Calculations on O1-lithium titanium disulfide with PET-OMat-S (machine-learned potential) yield an energy of formation of -1.44 eV per atom. Calculations on orthorhombic Pb2ZrO (space group Cmmm) with PBEsol yield an energy of formation of -0.51 eV per atom. When TaN (hexagonal) is measured, the formation enthalpy is -251 kJ/mol (298 K). Calculations on epsilon-tantalum nitride (space group P-62m) with PBEsol yield an energy of formation of -1.33 eV per atom. With TPSS, we obtain for monoclinic ordered Hf0.5Zr0.5Si0.5Ge0.5 (space group Pm) an energy of formation of -0.87 eV per atom. As measured, BaSi2 (Pnma) has a formation enthalpy of -36.6 kcal/mol (298 K). With optB88-vdW, we obtain for orthorhombic barium disilicide (space group Pnma) (remark: doubtful: it includes the strain energy of another functional's geometry) an energy of formation of -0.46 eV per atom. Calculations on zinc-blende Si0.5Ge0.5 with PBEsol yield an energy of formation of 0.03 eV per atom. Calculations on hexagonal Al3WN4 (space group P-6m2) with MACE-MPA-0 (machine-learned potential) yield an energy of formation of -0.81 eV per atom. Experiment gives HgSO4 (Pmn21) a formation enthalpy of -704.2 kJ/mol (orthorhombic, 298 K). With PBE, we obtain for HgSO4 (space group Pmn21) an energy of formation of -1.01 eV per atom. Calculations on Ga2AsN (space group Cm) with PBE (remark: doubtful: it includes the strain energy of another functional's geometry) yield an energy of formation of -0.18 eV per atom. With PET-MAD-S 1.6 (machine-learned potential), we obtain for trigonal In3PAs2 (space group P3m1) an energy of formation of -0.37 eV per atom. With PBEsol, we obtain for tetragonal Ta3SbS10 (space group P4mm) an energy of formation of -0.27 eV per atom. With PBE, we obtain for Fe5CuSe6 (space group R-3) an energy of formation of -0.10 eV per atom. With MACE-MPA-0 (machine-learned potential), we obtain for orthorhombic MnAsS (space group Pnma) (remark: not the ground state) an energy of formation of -0.26 eV per atom. With PBEsol, we obtain for tetragonal TiSnSr2O6 (space group P4/mmm) (initially P4/mmm) an energy of formation of -2.79 eV per atom. With AM05, we obtain for PbSi7C4 (space group P3m1) (remark: doubtful: it includes the strain energy of another functional's geometry) an energy of formation of 0.15 eV per atom. With PBEsol, we obtain for orthorhombic GeBi2Se2Te2 (space group Imm2) an energy of formation of -0.13 eV per atom.